Computed values

Calculations on O_{N}–O_{N} in AlN (defect charge 0, C1 point symmetry) with RPBE at r²SCAN's lattice yield an average distance to 3 neighbouring Al atoms from the defect O whose closest Al is nearer of 1.819 Å and an avg. O–Al separation (3 Al neighbours, O of the defect more distant from its closest Al) of 1.866 Å.